DFT results

Co2Ni3Si10 in R-3m, +0.8% (0001) biaxial strain by GGA-PBEsol → lattice strain Δd/d0 of the (0001) planes -0.527 %
MnFeAlAs in P21 by LAK → net magnetic moment μ 1.12 Bohr magnetons per atom
TiZrPTe2, 2D sheet by PW91 → average DOS within approximately ±0.2 eV of the Fermi level 0.449 states/eV per atom
AgInAsCl in P3m1, +1% (0001) biaxial strain by LDA → minimum optical phonon frequency ω_min at the Γ point (imaginary modes negative) 26.42 cm-1
HgPbSTe in R3m by GGA-PBE (remark: doubtful: it includes the strain energy of another functional's geometry) → E_f -0.31 eV/atom
AgInSTe in I212121 by PBE+D3 → minimum optical phonon frequency ω_min at the Γ point (imaginary modes negative) 13.48 cm-1
NbTiCN in R3m by GGA-PBEsol → average DOS within approximately ±0.2 eV of the Fermi level 0.337 states/eV per atom, average Fermi velocity 6.420 10⁵ m/s
ordered Sn0.25Ge0.25Si0.5O2 in Cmm2 by GGA-PBE → electron effective mass 0.29 m_0
olivine LiCoPO4, ε_[010] = +3%, uniaxial by SevenNet-0 (machine-learned potential) → E(ε) − E(0) 2.682 meV/atom, tension-positive uniaxial stress 2.753 GPa
MoCo2 in Fd-3m, -0.75% uniaxial strain along [001] by GGA-PBEsol → average DOS within approximately ±0.2 eV of the Fermi level 1.656 states/eV per atom, spin polarization near the Fermi level -19.90 %, maximum site-projected spin moment 0.580 μ_B, E(ε) − E(0) 0.702 meV/atom, tension-positive uniaxial stress -2.473 GPa
Mg3SnO4 in Cmmm by GGA-PBE (remark: without LO-TO splitting) → highest phonon wavenumber at q = 0 (without LO–TO splitting) 536 cm-1
BaLa3Sb3S in P-6m2, P = 6 GPa by GGA-PBE → change in cell volume -11.37 %